## IrPtAl2 (Cmmm)
HSEsol results
average volume per atom: 14 Å3/atom

## CrAu5 (Cmmm), -0.75% biaxial strain in the (001) plane
DFT-HSE06 results
calculated band gap Eg: 0.0 eV

## YMoO3 (Pnma), +1.2% [001] uniaxial strain
r2SCAN+D3(BJ)-ATM results
remark: not the ground state
net spin moment: 0.6 Bohr magnetons per atom

## Ti3S2Te4 (P3m1), 4 GPa
rVV10 results
average volume per atom: 23 Å3/atom

## Hf2Ti2O (P4/mmm), in the Hf2Zr2O lattice
BEEF-vdW results
lowest zone-centre optic mode frequency (negative when imaginary): 81.96 cm^-1

## Pb4SeTe3 (P4/mmm), (110) in-plane biaxial strain of +3%, no out-of-plane cell relaxation
DFT-HSE06 results
calculated band gap Eg: 0.9 eV

## TaS2H (R3m)
rVV10 results
lowest zone-centre optic mode frequency (negative when imaginary): 245.8 cm^-1

## SrNi2As2 (I4/mmm), +1.5% (100) biaxial strain
DFT-r2SCAN results
lowest zone-centre optic mode frequency (negative when imaginary): -34.52 cm^-1

## GaAl3P3N (Pmm2)
DFT-HSE06 results
calculated lowest direct band-gap energy E_dir: 1.633 eV
orientationally averaged effective hole mass (harmonic average): 0.344 m₀

## La3AuIn2 (P4/mmm)
HSE12 results
remark: without LO-TO splitting
highest-frequency Γ mode without LO–TO splitting: 113 cm^-1

## ZrSiC2 (P3m1)
DFT-PBEsol results
remark: doubtful
average electronic part of the relative permittivity: 15.39
κl,avg (300 K): 38.66 W/(m K)
κph(300 K) perpendicular to the c axis: 46.00 W/(m K)
lattice thermal conductivity parallel to c (300 K): 23.97 W/(m K)
Tr(κL)/3 at 300 K with zero isotopic mass variance: 41.11 W/(m K)
n∞ (orientational average): 3.924

## Fe4Zn3GaAl4 (Imm2)
DFT-HSE06 results
DOS near EF (about ±0.4 eV): 0.346 states/eV per atom

## MgCd3S2Se2 (R3m), 4.5 GPa
r2SCAN+D3(BJ)-ATM results
average electronic part of the relative permittivity: 5.429
n∞ (orientational average): 2.330

## Ba4BiTe2Br (I4/mmm), on the lattice of Sr4BiTe2Br
GAM results
remark: without LO-TO splitting
highest-frequency Γ mode without LO–TO splitting: 125 cm^-1

## AlPS4 (I-4), -2% (001) biaxial strain
M11 results
calculated lowest direct band-gap energy E_dir: 8.510 eV

## skippenite (Bi2Se2Te) (R-3m)
HSE06+D3(BJ) results
lowest zone-centre optic mode frequency (negative when imaginary): 46.36 cm^-1